compound; space group; system; method; remark; result
adlayer of RuCp on Ru/Si-terminated CsCl-type RuSi(110); -; in-plane cell area 0.97 nm²; optB88-vdW//rev-vdW-DF2; "not checked against measurements; lies above a mixture of thinner and denser layers in rev-vdW-DF2"; mean formation energy per adsorbate (2.1 per nm², against Ru(s), CH4(g) and H2(g)) 5.41 eV
P21/c HfO2 with 3.12% of the cations replaced by Mg, charge-balanced by O vacancies at 1.56% site concentration; -; Hf31MgO63 SQS supercell, one configuration, matched to the polar phase's (111) plane at +3% biaxial strain, own lowest-energy orientation; r2SCAN+rVV10; -; "mean Bader charge of Mg 1.77 e; mean Bader charge of Hf 2.72 e; mean Bader charge of O -1.37 e"
a-SiO2 with 4.1 OH/nm²; -; "reaction O-SiHCl2* + H2O → O-SiHCl(OH)* + HCl (co-reactant's ligand exchange; following O-H* + SiHCl3 → O-SiHCl2* + HCl; the grafted Si is bonded to one O of the surface), A = 1.45 nm² per surface cell"; transition-state theory on HSE06-D3(BJ)//r2SCAN+rVV10; "r2SCAN+rVV10 missed its lab check on barriers; one patch of a glass that a learned potential made"; "log10 of the rate constant of crossing the barrier in s⁻¹ (from the adsorbed state, 300 °C) 5.9; log10 of the rate constant of crossing the barrier in s⁻¹ (from the adsorbed state, 400 °C) 6.7"
dissociation of adsorbed SiFN(CH3)2 into adsorbed N(CH3)2 and SiF on the Si-terminated (112) surface of tetragonal MoSi2; -; -; r2SCAN+rVV10//rev-vdW-DF2; "not checked against measurements; the surface itself rearranges"; reaction energy (each species adsorbed separately) 0.17 eV
complex of Ta_W and a nearby H adatom in unsupported monolayer 2H-WSe2; -; -; r2SCAN+rVV10; "the same atoms are lower as another defect; not checked against measurements"; binding energy (positive if they attract) (between neutral defects) 1.37 eV
InGaZnO4 (amorphous, quench rate = 270 K/ps); -; "H atom (neighbours Ga at 1.70 Å (which has 3 O), Zn at 1.76 Å (3 O); nearest O at 2.59 and 2.73 Å) at an O vacancy holding one H (charge -1; as H on metal; the missing O was bonded to 1 In, 1 Ga and 2 Zn; nearest metals Ga at 1.9 Å, Zn at 2.1 Å, In at 2.3 Å, Ga at 2.4 Å and Zn at 2.5 Å)"; HSE06 on r2SCAN geometries; "such values missed their lab check, which had only other elements; a learned potential made the glass; metals trap two of the electrons, and in HSE06 such forms are almost never as stable as charge +1"; "quadrupole coupling C_Q of ²H 0.070 MHz; field-gradient asymmetry η 0.17"
pristine W(110); -; "surface W atom (bonded to 2 H and 10 W, and to 2 C of the adsorbate; 0.2 Å above the adsorbate-free surface's top heavy atom) beside intact adsorbed (2,4-dimethylpentadienyl)(ethylcyclopentadienyl)ruthenium, coverage 0.88 × 10¹⁴ cm⁻²"; r2SCAN+rVV10; partly dissociated, with a bond stretched by over 18%; "shortest bond length W-H 2.02 Å; longest bond length W-H 2.11 Å; shortest bond length W-W 2.74 Å; longest bond length W-W 3.23 Å; shortest bond length W-C (to the adsorbate) 2.43 Å; longest bond length W-C (to the adsorbate) 2.51 Å"
electron-induced heterolytic cleavage SiHBrI → SiHBr⁺ + I⁻ in the gas phase; -; -; PBE0-D3(BJ)//ωB97X-D3(BJ); not checked against measurements; thermochemical threshold energy at 0 K 8.04 eV
O adatom on Ru(10-15) precovered with 8.9 O atoms per nm²; -; in-plane cell area 1.35 nm²; RPBE//rev-vdW-DF2; "the same calculation in rev-vdW-DF2 missed its lab check on clean surfaces; the layer rearranges into a higher form than its reference, and a lower one may exist; the search may have missed a lower arrangement of the layer"; "formation energy (against H2O(g) and H2(g)) 1.11 eV; change in adsorption energy from the clean surface (positive if weaker) 1.57 eV"
clean TiN(100); -; "bis(ethylcyclopentadienyl)ruthenium adsorbed on a full inhibitor layer of trimethoxy(phenyl)silane (bound by SiPh(OMe)3 → SiC8H11O2* + CH3O*; 1.1 per nm²), A = 1.78 nm² per cell"; transition-state theory on rev-vdW-DF2//r2SCAN+rVV10; "not checked against measurements; with estimated vibrations"; "Arrhenius activation energy of molecular desorption (250 °C) 0.70 eV; log10 of the rate constant of molecular desorption in s⁻¹ (150 °C) 9.9; log10 of the rate constant of molecular desorption in s⁻¹ (250 °C) 11.5; log10 of the rate constant of molecular desorption in s⁻¹ (350 °C) 12.5"
amorphous In-Ga-Zn oxide (In:Ga:Zn = 5:1:3); -; "In atom (with a share of the trapped electrons; neighbours O at 2.17, 2.23, 2.24 and 2.25 Å; nearest metal Zn at 2.64 Å; 3.34 Å from the defect) at interstitial H (charge -1; as a hydroxyl; nearest metals Zn at 2.4 Å, Zn at 2.5 Å, In at 2.5 Å, In at 2.9 Å and In at 3.3 Å)"; DFT-r2SCAN; "such values missed their lab check, which had only other elements; a learned potential made the glass; it may ionize in a larger cell; metals trap two of the electrons, and in HSE06 such forms are almost never as stable as charge +1; includes a lasting rearrangement of the glass"; "quadrupole coupling C_Q of ¹¹⁵In 144 MHz; field-gradient asymmetry η 0.61"
pristine Si(100) in the p(2×2) buckled-dimer reconstruction after an uptake of 5.1 H atoms nm⁻²; -; recoil ejection of SiH from the surface, 9.696 eV of recoil energy imparted along the outward normal to the entire SiH moiety, attached via 3 Si–Si bonds with its Si lying 1.39 Å beneath the topmost atom, 1.18 nm² simulation cell, 0 K, single run; r2SCAN molecular dynamics; -; "magnetic moment within the SiH's atomic spheres (at 6.84 fs) 0.00 μB; magnetic moment within the SiH's atomic spheres (at 14.16 fs) 0.00 μB; magnetic moment within the SiH's atomic spheres (at 22.79 fs) 0.03 μB; magnetic moment within the SiH's atomic spheres (at 32.39 fs) 0.02 μB; magnetic moment within the SiH's atomic spheres (at 44.21 fs) 0.01 μB; magnetic moment within the SiH's atomic spheres (at 58.69 fs) 0.00 μB"
SiH3F adsorbed on Si-terminated TiSi2(111) (Strukturbericht C54); -; -; rev-vdW-DF2; "this method missed its lab check on binding energies; some starts fell apart, so it may be short-lived"; "harmonic free energy of adsorption at 10 Pa (200 °C) 0.67 eV; harmonic free energy of adsorption at 10 Pa (300 °C) 0.90 eV; harmonic free energy of adsorption at 10 Pa (400 °C) 1.13 eV"
the reactant complex of the gas-phase reaction MoOCl4 + SiF(OSiH3)3 → MoOCl3F + SiCl(OSiH3)3; -; "singlet; second reactant: a molecular model of a fluoride; surface modeled: silica"; ωB97X-D3(BJ); -; "Si-Cl distance (bond that the reaction forms) 3.49 Å; Si-Cl Mayer bond order (bond that the reaction forms) 0.02"
loss of one H atom from adsorbed CH2NH2 to the surface, forming CH2NH* and H*, on Al-terminated Al3Ta(110); -; -; optB88-vdW//rev-vdW-DF2; not checked against measurements; reaction energy (each species adsorbed separately) 0.56 eV
SiO2/Si(001) (model 2); -; "O atom (bonded to 3 Si at 1.77 to 1.80 Å; 1.8 Å from the defect's centre; 0.1 Å into the amorphous SiO2 from the interface) at a Si dangling bond (backed by three O) (charge +1; 1.5 Å into the amorphous SiO2 from the interface) in a stack"; HSE06 ΔSCF; "atoms' shifts narrowly missed their lab check; one small model of the interface"; core-level O 1s binding-energy shift (relative to the same atom without the defect) 2.46 eV
the aqueous equilibrium [Sn(OH)4(H2O)2] + HF ⇌ [SnF(OH)3(H2O)2] + H2O; -; -; ωB97M-V/C-PCM//B3LYP-D4 with no outer waters; not checked against measurements, and ωB97M-V/SMD's mean absolute error on binding constants is 8.1 log units; log10 of the equilibrium constant at 25 °C 8.3
B at the Σ7 (321)[-111] symmetric tilt grain boundary in bcc Mo; -; interstitial, 5.38 solute atoms per nm²; LAK + Landauer transport; "the same calculation in r2SCAN missed its lab check on pure metals' clean boundaries; the solute changed the boundary's structure; may not be converged"; "specific resistance added to the clean boundary's 0.166 fΩ m²; specific resistance 0.967 fΩ m²; mean electron reflection probability 52.6 %; Landauer conductance per area 0.5435 ×10¹⁵ S/m²"
bare HfO2(001) (monoclinic, rearranged, 11.4 HF adsorbed per nm²); -; surface area of 1.05 nm² per cell; r2SCAN+rVV10; "a rebuilt layer, which a real surface needn't reach; from a provisional projection"; "mean F-Hf ICOHP (added F bonded to 2 Hf) -4.09 eV; mean F-Hf bond order ICOBI (added F bonded to 2 Hf) 0.40"
Zn+Zr co-substituted rocksalt AlN (cation-site fractions: 25% Zn, 25% Zr); -; σ = 0, single SQS configuration, Al24Zn12Zr12N48; r2SCAN+rVV10; not checked against measurements; lattice constant a 4.293 Å
reaction SnCl2(NH2)(g) → SnCl2(g) + NH2(g); -; -; ωB97M-V//ωB97X-D3(BJ); not checked against measurements; bond dissociation energy at 0 K 1.26 eV
gas-phase dissociation ZnCl(acac) → Zn(acac) + Cl; -; acac: acetylacetonato; PBE0-D3(BJ)//ωB97X-D3(BJ); not checked against measurements; bond dissociation energy at 0 K 4.54 eV
free-standing α-Ga2O3(0001) thin film (corundum, R-3c, 4 cation layers); -; pristine surface, indexed using lattice parameters 5.0, 5.0 and 13.4 Å; r2SCAN+rVV10; "not checked against measurements; the k-mesh can miss a band edge"; "ionisation energy (mean of both faces) 7.15 eV; electron affinity (mean of both faces) 3.57 eV; theoretical band gap (counting any surface states) 3.6 eV"
Si-terminated bare CoSi2(111) surface (outermost trilayer Si-Co-Si); -; "surface Co atom (bonded to 7 Si, and to Al of the adsorbate; 0.5 Å below the adsorbate-free surface's top heavy atom) beside reacted AlH3(NMe3) (split into C3H11AlN (on Co and Si) and H (on Co)), coverage 0.91 × 10¹⁴ cm⁻²"; r2SCAN ΔSCF on r2SCAN+rVV10 geometries; "its lab check passed, but had no case like this; other products may be lower"; "core-level Co 2p3/2 binding-energy shift (relative to the substrate's own line) 0.11 eV; initial-state part of the Co 2p3/2 shift (relative to the substrate's own line) 0.18 eV; final-state (screening) part of the Co 2p3/2 shift (relative to the substrate's own line) -0.07 eV"
the gas-phase reaction B(OMe)3 → B(OMe)2 + OMe; -; -; a collision-limit estimate on CCSD(T)//PBE0-D3(BJ); not checked against measurements; "log10 of an upper bound on the high-pressure rate constant in s⁻¹ (200 °C) -42.9; log10 of an upper bound on the high-pressure rate constant in s⁻¹ (300 °C) -31.9; log10 of an upper bound on the high-pressure rate constant in s⁻¹ (400 °C) -24.3"
4H-SiC; -; carbon divacancy (VC–VC), 4H polytype, charge -1, spin 1/2, on the quasi-cubic site of C and the quasi-cubic site of C, about C1 symmetry, nucleus: Si with 3 C at 1.87 to 1.93 Å, 3.12 Å from the atom with the most spin; DFT-HSE06; the isotropic part lacks core polarization; "principal ²⁹Si hyperfine value (smallest in size) -95.3 MHz; principal ²⁹Si hyperfine value (middle in size) -98.9 MHz; principal ²⁹Si hyperfine value (largest in size) -127 MHz"
wurtzite AlN; -; interstitial N (N_i), charge -2, spin 1/2, about Cs symmetry, nucleus: N with 4 Al at 1.75 to 1.97 Å, with the most spin; DFT-HSE06; this charge is never the stable one; "isotropic ¹⁴N hyperfine coupling a 45.7 MHz; axial ¹⁴N hyperfine coupling b (A∥ = a + 2b) 23.7 MHz; quadrupole coupling eQVzz/h of ¹⁴N 2.24 MHz; field-gradient asymmetry η 0.23; net spin on the atom (in its Voronoi cell) 0.429 electrons; net s spin on the atom (in its PAW sphere) 0.021 electrons"
gas-phase DEA channel SiF3(OCH2CF3) + e⁻ → SiF3⁻ + OCH2CF3; -; -; B2GP-PLYP-D3(BJ)//ωB97X-D3(BJ); not checked against measurements; thermochemical threshold energy at 0 K 3.06 eV
SiH3SiH2(ads) → SiH3(ads) + SiH2(ads) on IrSi(011) with Si termination, axes b < a < c; -; -; harmonic transition-state theory on r2SCAN+rVV10//rev-vdW-DF2; "the same calculation in rev-vdW-DF2 missed its lab check on barriers; further bonds break past the saddle"; log10 of the backward rate constant in s⁻¹ (300 °C, per site at unit coverages) -1.0
anatase TiO2; I4_1/amd; F-vacancy pair (FO–VTi), lowest-energy structure taken separately for each charge; DD-r2SCAN; not checked against measurements; "relaxation volume (charge -3, Fermi level at the valence band top) 2.2 Å³; relaxation volume (charge -3, Fermi level at the conduction band bottom) 3.0 Å³; slope of the formation energy with tensile biaxial strain in the (001) plane (charge -3, Fermi level at the valence band top) -294 meV/%; slope of the formation energy with tensile strain under uniaxial stress along [100] (charge -3, Fermi level at the valence band top, minimum over orientations) -123 meV/%; slope of the formation energy with tensile strain under uniaxial stress along [100] (charge -3, Fermi level at the valence band top, maximum over orientations) -112 meV/%"
reaction Nb(N(CH3)2)5(g) + 2 SiH3CH3(g) → NbSi2(s) + 5 CH3NCH2(g) + 9/2 H2(g) + 2 CH4(g); -; -; ωB97M(2) with measured sublimation enthalpies and rev-vdW-DF2's formation energy of the solid; the same calculation in ωB97M-V missed its lab check; reaction enthalpy at 298 K 3.16 eV
Σ37 (750)[001] symmetric tilt grain boundary in bcc Ta; -; -; DFT-r2SCAN; -; shortest Ta-Ta distance 2.61 Å